First-principles data

Within r2SCAN+rVV10, the reaction O-H* + W(NtBu)2(NMe2)2 → O-W(NtBu)2(NMe2)* + HNMe2 (first ligand exchange) on α-cristobalite SiO₂(101) surface with a single-silanol density of 4.9 nm⁻² (1.63 nm² cell) (remark: not checked against measurements) is found to have an energy of adsorption before reaction, with negative values for bound states of -1.22 eV, a reaction energy from separated reactants to separated products of -1.14 eV, a ΔE_rxn from the separated reactants to the separated products, at the most favourable site found of -1.33 eV, an E_rxn with the gaseous product still adsorbed, relative to the separated reactants of -1.80 eV and a desorption energy E_des (gaseous product) of 0.67 eV.
The etch step (*Si)(*SiF)SiF2 + HF(g) → (*SiF)SiF3 + *SiH (HF breaking the Si-Si back bond; once the site has reacted with 1 F2) on Si(110), with one F on each top Si atom (1.25 nm² cell) was studied in RPBE//r2SCAN+rVV10 (remark: not checked against measurements), where its energy change on adsorption of the intact reactant (negative if bound) equals 0.03 eV and its relative energy of the product (separated reactants = 0) equals -1.95 eV.